Crystal  System  Functional  Remark  Mean N-Ta distance [Å]  Mean Ta-Ta distance [Å]
amorphous Ta2N  without spin, neighbours within 0.45 Å of the summed covalent radii  DFT-r2SCAN  a learned potential made the glass  2.19  3.11